Computed values

1. Ni₂Cu₃Al₃ (P6̄2m), neutral Cu-site vacancy (VCu), 24-atom cell, from the pure elements: LDA (remark: doubtful: it includes the strain energy of another functional's geometry) defect formation enthalpy ΔH_f 1.21 eV
2. RbLaSiC₄N₈ (I4̄), neutral native Rb interstitial (Rbᵢ), 30-atom cell, from the pure elements: WC (remark: doubtful: it includes the strain energy of another functional's geometry) defect formation enthalpy ΔH_f 1.03 eV